Calculated properties

Nb2RhAu2 (Immm), (001) slab, film thickness 14.3 Å by r2SCAN → mean nearest-neighbor separation 2.757 Å, extent of the slab's atomic coordinates along the surface normal 12.88 Å, shortest interatomic contact 2.645 Å
Ni2AuIn (P6mm), (10-10) surface, 5.8 Å film by r2SCAN → mean nearest-neighbor separation 2.500 Å, extent of the slab's atomic coordinates along the surface normal 4.303 Å, shortest interatomic contact 2.433 Å
Sc2C (P-3m1), (11-20) slab, film thickness 6.6 Å by r2SCAN → mean nearest-neighbor separation 2.131 Å, extent of the slab's atomic coordinates along the surface normal 4.887 Å, shortest interatomic contact 2.104 Å
Hf3O (P6322), (11-20) slab, film thickness 5.5 Å by r2SCAN → mean nearest-neighbor separation 2.238 Å, extent of the slab's atomic coordinates along the surface normal 4.313 Å, shortest interatomic contact 2.068 Å